First-principles data

compound, symmetry, method, ΔHf [eV per atom]
ScZnGa, P63/mmc, DFT (r2SCAN), -0.58
CsLa2I5, C2/m, r2SCAN+rVV10, -1.58
Ac2SeF4, P4mm, r2SCANh, -3.94
Na2MgGe, P63/mmc, DFT-PBE, -0.16
cesium tetrafluoroaurate(III), Pm-3m, DFT (r2SCAN), -1.92
scheelite-type rubidium metaperiodate, -, DFT (r2SCAN), -0.79
Cs2FeIF6, P4/m, r2SCAN+U, -2.38
K2NiH7, R-3m, DFT-PBE, -0.16
LiNi3Ti2O9, P1, r2SCAN+U, -1.98
ThOsC6, P6/mmm, r2SCAN+rVV10, -0.06
MnGe4Te5, P3m1, DFT (r2SCAN), -0.15
CsInI3, R-3, r2SCAN+rVV10, -1.08
LaMnGa2Al, I-4m2, DFT (r2SCAN), -0.58
CaNiSb, P4/nmm, r2SCAN+rVV10, -0.70
BaGdMnAsTe2, Cmcm, DFT (r2SCAN), -1.47
K2CrCl6, I4/mmm, r2SCAN+U, -1.60